{"compound": "HfN(100) surface step HfHNCl(a) → HfHCl(a) + N(a) (Hf/N-terminated face)", "method": "RPBE//rev-vdW-DF2", "remark": "this method puts whole depositions too far uphill", "energy change of the surface reaction, each species adsorbed on its own [eV]": 2.55}